Computed values

1. monoclinic Ag2MnSb2Te6 (No. 12): MS0 (remark: doubtful: it includes the strain energy of another functional's geometry) formation energy -0.13 eV/atom